Simulation summary

Formula  Symmetry  Case  Method  Remark  Result
RhZn  Pm-3m  -  PBEsol + Boltzmann transport with electron-phonon scattering  the same calculation in r2SCAN missed its lab check  ρph(295 K) 5.04 uOhm cm; phonon-limited electron mean free path at 295 K, calculated as ρλ divided by the phonon-limited resistivity 14.3 nm
Ca1 Pb3  #221  -  RPBE + Boltzmann transport with electron-phonon scattering  the same calculation in r2SCAN missed its lab check; the lattice has imaginary phonons at 295 K in one or more functionals; may not be converged; the phonons aren't converged  ρph(295 K) 29.3 uOhm cm; phonon-limited electron mean free path at 295 K, calculated as ρλ divided by the phonon-limited resistivity 7.28 nm
V2H  C2/m  axes b < a < c  RPBE + Boltzmann transport with electron-phonon scattering  the same calculation in r2SCAN missed its lab check; the lattice has imaginary phonons at 295 K in one or more functionals  electron-phonon resistivity ρe-ph at 295 K (inverse of the orientationally averaged conductivity) 30.1 uOhm cm; phonon-limited electron mean free path at 295 K, calculated as ρλ divided by the phonon-limited resistivity 2.38 nm
I2 La1  #139  -  r2SCAN + Boltzmann transport with electron-phonon scattering  this method missed its lab check; without dispersion, so weakly bound layers or chains may lie too far apart  phonon-limited electrical resistivity along a at 295 K 44.9 uOhm cm; ρc(295 K), phonon-limited 1070 uOhm cm; electron-phonon resistivity ρe-ph at 295 K (inverse of the orientationally averaged conductivity) 65.9 uOhm cm; phonon-limited electron mean free path at 295 K, calculated as ρλ divided by the phonon-limited resistivity 7.27 nm
Nb  Im-3m  -  r2SCAN with spin–orbit coupling + Boltzmann transport  the phonons aren't converged; the mean free path is too short for Boltzmann transport to be reliable  ρph(295 K) 19.5 uOhm cm; ρph(373 K) 24.9 uOhm cm; ρph(673 K) 44.1 uOhm cm
B20 PtAl  -  -  PBEsol + Boltzmann transport  the same calculation in r2SCAN missed its lab check  ρph(295 K) 23.7 uOhm cm; ρph(373 K) 30.2 uOhm cm; ρph(673 K) 53.1 uOhm cm
theta-CuGa2  #123  -  r2SCAN + Boltzmann transport  this method missed its lab check  phonon-limited electrical resistivity along a at 295 K 6.40 uOhm cm; ρc(295 K), phonon-limited 9.32 uOhm cm; directionally averaged electron-phonon resistivity at 295 K 7.15 uOhm cm
RuSb  Pnma  -  r2SCAN with spin–orbit coupling + Boltzmann transport  the same calculation in r2SCAN missed its lab check; the mean free path is too short for Boltzmann transport to be reliable  phonon-limited electrical resistivity along a at 295 K 104 uOhm cm; ρph along the b axis at 295 K 37.0 uOhm cm; ρc(295 K), phonon-limited 76.3 uOhm cm; directionally averaged electron-phonon resistivity at 295 K 60.3 uOhm cm
Heusler Ni2HfAl  Fm-3m  -  RPBE + Boltzmann transport  the same calculation in r2SCAN missed its lab check; the mean free path is too short for Boltzmann transport to be reliable  ρph(295 K) 36.2 uOhm cm; ρph(373 K) 46.1 uOhm cm; ρph(673 K) 81.9 uOhm cm
LiAg2Ge  Fm-3m  -  r2SCAN + Boltzmann transport  this method missed its lab check; the phonons aren't converged  ρph(295 K) 13.3 uOhm cm; ρph(373 K) 17.0 uOhm cm; ρph(673 K) 30.9 uOhm cm
Cu2 La1  #191  -  PBEsol + Boltzmann transport with electron-phonon scattering  the same calculation in r2SCAN missed its lab check  phonon-limited electrical resistivity along a at 295 K 15.0 uOhm cm; ρc(295 K), phonon-limited 26.1 uOhm cm; electron-phonon resistivity ρe-ph at 295 K (inverse of the orientationally averaged conductivity) 17.5 uOhm cm; phonon-limited electron mean free path at 295 K, calculated as ρλ divided by the phonon-limited resistivity 6.25 nm
NbRh3  Pm-3m  -  RPBE + Boltzmann transport with electron-phonon scattering  the same calculation in r2SCAN missed its lab check  ρph(295 K) 9.61 uOhm cm; phonon-limited electron mean free path at 295 K, calculated as ρλ divided by the phonon-limited resistivity 9.82 nm
D022 Al3Ti  -  D022 structure  PBEsol + Boltzmann transport  the same calculation in r2SCAN missed its lab check  phonon-limited electrical resistivity along a at 295 K 9.51 uOhm cm; ρc(295 K), phonon-limited 10.2 uOhm cm; directionally averaged electron-phonon resistivity at 295 K 9.74 uOhm cm
PtPb  P63/mmc  -  PBEsol + Boltzmann transport  the same calculation in r2SCAN missed its lab check  phonon-limited electrical resistivity along a at 295 K 13.1 uOhm cm; ρc(295 K), phonon-limited 27.6 uOhm cm; directionally averaged electron-phonon resistivity at 295 K 15.8 uOhm cm
L21 Cu2ZrIn  -  -  RPBE + Boltzmann transport with electron-phonon scattering  the same calculation in r2SCAN missed its lab check  ρph(295 K) 16.8 uOhm cm; phonon-limited electron mean free path at 295 K, calculated as ρλ divided by the phonon-limited resistivity 8.00 nm
ε-Cu3Sn  #59  axes a < c < b  r2SCAN + Boltzmann transport with electron-phonon scattering  this method missed its lab check  phonon-limited electrical resistivity along a at 295 K 5.40 uOhm cm; ρph along the b axis at 295 K 6.16 uOhm cm; ρc(295 K), phonon-limited 6.89 uOhm cm; electron-phonon resistivity ρe-ph at 295 K (inverse of the orientationally averaged conductivity) 6.09 uOhm cm; phonon-limited electron mean free path at 295 K, calculated as ρλ divided by the phonon-limited resistivity 15.9 nm
Al5 Mo1  #167  -  r2SCAN + Boltzmann transport  this method missed its lab check  phonon-limited electrical resistivity along a at 295 K 20.1 uOhm cm; ρc(295 K), phonon-limited 20.0 uOhm cm; directionally averaged electron-phonon resistivity at 295 K 20.1 uOhm cm
hcp Sr  P63/mmc  -  PBEsol + Boltzmann transport with electron-phonon scattering  may not be converged  phonon-limited electrical resistivity along a at 295 K 27.2 uOhm cm; ρc(295 K), phonon-limited 27.3 uOhm cm; electron-phonon resistivity ρe-ph at 295 K (inverse of the orientationally averaged conductivity) 27.2 uOhm cm; phonon-limited electron mean free path at 295 K, calculated as ρλ divided by the phonon-limited resistivity 13.0 nm
L12 ZrIr3  -  -  RPBE + Boltzmann transport with electron-phonon scattering  the same calculation in r2SCAN missed its lab check  ρph(295 K) 11.0 uOhm cm; phonon-limited electron mean free path at 295 K, calculated as ρλ divided by the phonon-limited resistivity 7.45 nm
B2 HfRu  Pm-3m  -  PBEsol + Boltzmann transport with electron-phonon scattering  the same calculation in r2SCAN missed its lab check  ρph(295 K) 5.35 uOhm cm; phonon-limited electron mean free path at 295 K, calculated as ρλ divided by the phonon-limited resistivity 38.3 nm
B1 Ta1  #63  axes c < a < b  r2SCAN + Boltzmann transport with electron-phonon scattering  this method missed its lab check  phonon-limited electrical resistivity along a at 295 K 11.6 uOhm cm; ρph along the b axis at 295 K 8.05 uOhm cm; ρc(295 K), phonon-limited 7.72 uOhm cm; electron-phonon resistivity ρe-ph at 295 K (inverse of the orientationally averaged conductivity) 8.82 uOhm cm; phonon-limited electron mean free path at 295 K, calculated as ρλ divided by the phonon-limited resistivity 16.5 nm
B2 CuZn  -  -  r2SCAN + Boltzmann transport with electron-phonon scattering  this method missed its lab check  ρph(295 K) 3.88 uOhm cm; phonon-limited electron mean free path at 295 K, calculated as ρλ divided by the phonon-limited resistivity 18.3 nm
Rh3 Ti1  #221  -  r2SCAN + Boltzmann transport  this method missed its lab check  ρph(295 K) 11.9 uOhm cm; ρph(373 K) 15.4 uOhm cm; ρph(673 K) 28.5 uOhm cm
hcp Zr  -  -  r2SCAN + Boltzmann transport with electron-phonon scattering  -  phonon-limited electrical resistivity along a at 295 K 42.8 uOhm cm; ρc(295 K), phonon-limited 36.6 uOhm cm; electron-phonon resistivity ρe-ph at 295 K (inverse of the orientationally averaged conductivity) 40.5 uOhm cm; phonon-limited electron mean free path at 295 K, calculated as ρλ divided by the phonon-limited resistivity 3.60 nm
fluorite-type PtGa2  -  -  r2SCAN + Boltzmann transport with electron-phonon scattering  this method missed its lab check  ρph(295 K) 10.7 uOhm cm; phonon-limited electron mean free path at 295 K, calculated as ρλ divided by the phonon-limited resistivity 7.59 nm
NaTl-type LiZn  -  -  r2SCAN + Boltzmann transport with electron-phonon scattering  this method missed its lab check  ρph(295 K) 7.27 uOhm cm; phonon-limited electron mean free path at 295 K, calculated as ρλ divided by the phonon-limited resistivity 11.7 nm
NiSi2  Fm-3m  -  RPBE + Boltzmann transport with electron-phonon scattering  the same calculation in r2SCAN missed its lab check  ρph(295 K) 11.5 uOhm cm; phonon-limited electron mean free path at 295 K, calculated as ρλ divided by the phonon-limited resistivity 10.9 nm
B2 V3  #127  -  PBEsol + Boltzmann transport  the same calculation in r2SCAN missed its lab check  phonon-limited electrical resistivity along a at 295 K 11.1 uOhm cm; ρc(295 K), phonon-limited 6.46 uOhm cm; directionally averaged electron-phonon resistivity at 295 K 8.94 uOhm cm
C54 TiGe2  -  with a the shortest axis and c the longest  RPBE + Boltzmann transport  the same calculation in r2SCAN missed its lab check  phonon-limited electrical resistivity along a at 295 K 14.9 uOhm cm; ρph along the b axis at 295 K 17.7 uOhm cm; ρc(295 K), phonon-limited 15.5 uOhm cm; directionally averaged electron-phonon resistivity at 295 K 15.9 uOhm cm
hexagonal WC  -  -  PBEsol + Boltzmann transport with electron-phonon scattering  the same calculation in r2SCAN missed its lab check  phonon-limited electrical resistivity along a at 295 K 10.7 uOhm cm; ρc(295 K), phonon-limited 10.9 uOhm cm; electron-phonon resistivity ρe-ph at 295 K (inverse of the orientationally averaged conductivity) 10.8 uOhm cm; phonon-limited electron mean free path at 295 K, calculated as ρλ divided by the phonon-limited resistivity 23.0 nm
δ-YH2  Fm-3m  -  PBEsol + Boltzmann transport with electron-phonon scattering  the same calculation in r2SCAN missed its lab check  ρph(295 K) 12.7 uOhm cm; phonon-limited electron mean free path at 295 K, calculated as ρλ divided by the phonon-limited resistivity 11.7 nm
Nb1 Pt3  #59  axes a < c < b  r2SCAN + Boltzmann transport with electron-phonon scattering  this method missed its lab check  phonon-limited electrical resistivity along a at 295 K 29.6 uOhm cm; ρph along the b axis at 295 K 28.9 uOhm cm; ρc(295 K), phonon-limited 67.2 uOhm cm; electron-phonon resistivity ρe-ph at 295 K (inverse of the orientationally averaged conductivity) 36.0 uOhm cm; phonon-limited electron mean free path at 295 K, calculated as ρλ divided by the phonon-limited resistivity 4.10 nm